{"formula": "amorphous HfO2 with 6.7 OH per nm²", "case": "reaction O-H* + Hf(NMe2)4 → O-Hf(NMe2)3* + HNMe2 (Hf(NMe2)4 = tetrakis(dimethylamido)hafnium) at a full inhibitor layer of benzoic acid (bound by PhCOOH + OH* → C7H5O2* + H2O; 5.0 per nm²), 1.19 nm² cell, gas at 10 Pa", "xc": "transition-state theory on HSE06-D3(BJ)//r2SCAN+rVV10", "remark": "not checked against measurements; from a constrained structure, not a true saddle; one patch of a glass that a learned potential made; the final products' energy is unknown; with estimated vibrations", "log₁₀ of the net reaction rate per surface site (s⁻¹) at 150 °C, side reactions ignored": -107.2, "log₁₀ of the net reaction rate per surface site (s⁻¹) at 250 °C, side reactions ignored": -87.8, "log₁₀ of the net reaction rate per surface site (s⁻¹) at 350 °C, side reactions ignored": -74.5}